{"compound": "Bi2 Mg1 O6", "space_group": "P42/mnm, tetragonal", "system": "(001) slab, thickness t = 19.6 Å", "method": "LDA", "E_vac − E_VBM [eV]": 6.8}
{"compound": "LuPO4", "space_group": "I41/a", "system": "(001) surface, 13.7 Å film", "method": "WC", "E_vac − E_VBM [eV]": 7.2}
{"compound": "scheelite-type YVO4", "space_group": "I41/a", "system": "(101) surface, 9.1 Å film", "method": "PBEsol", "E_vac − E_VBM [eV]": 6.5}
{"compound": "YTaN2O", "space_group": "Pnma", "system": "(110) surface, 9.2 Å film", "method": "r2SCAN", "E_vac − E_VBM [eV]": 5.5}
{"compound": "Hf1 S3 Se3 Sn2", "system": "substitutional Pb on the Sn site (PbSn) (next to 4 S and 2 Se) in a sheet, 16.7% Pb-doped", "method": "r2SCAN+rVV10", "E_vac − E_VBM [eV]": 6.4}
{"compound": "strontium metatantalate (SrTa2O6)", "space_group": "P-31m, trigonal", "system": "(11-20) slab, thickness t = 10.6 Å", "method": "HSE06", "E_vac − E_VBM [eV]": 8.7}
{"compound": "As1 In1 S3", "system": "two-dimensional crystal", "method": "HSE06", "E_vac − E_VBM [eV]": 6.2}
{"compound": "zinc silicate (Zn2SiO4)", "space_group": "I-42m, tetragonal", "system": "(100) slab, thickness t = 9.4 Å", "method": "LDA", "E_vac − E_VBM [eV]": 8.0}